Simulation summary

With r2SCAN, we obtain for N-decorated O vacancy near the interface of amorphous SiO₂ on amorphous InGaZnO₄ (at a depth of 0.8 Å in amorphous InGaZnO₄ from interface 1) (remark: one site in one model; shallow levels aren't counted; the passivant doesn't stay bonded at the defect; includes a wider rearrangement of the stack; its depth differs with its charge) a stable charge state at the a-InGaZnO₄ VBM of 4 e and a thermodynamically stable charge state for EF at the a-InGaZnO₄ CBM of -1 e.

With HISS, we obtain for O-site C with added F close to the a-Al₂O₃/a-InGaZnO₄ interface (at a depth of 6.3 Å in amorphous InGaZnO₄ from interface 2) (remark: one site in one model; shallow levels aren't counted; includes a wider rearrangement of the stack) a stable charge state at the a-InGaZnO₄ VBM of 4 e and a thermodynamically stable charge state for EF at the a-InGaZnO₄ CBM of 3 e.

Calculations on interstitial O near the interface of amorphous HfO2 on amorphous InGaZnO4 (0.5 Å into the amorphous HfO2 from interface 1, bonded to 1 Hf + 1 O + 1 Zn at charge 0, bonded to 1 Hf + 1 In + 1 Zn at charge -2) with HSE06 (remark: one site in one model; shallow levels aren't counted; includes a wider rearrangement of the stack; its depth differs with its charge) yield a stable charge state at the a-InGaZnO₄ VBM of 0.00 e and a thermodynamically stable charge state for EF at the a-InGaZnO₄ CBM of -2 e.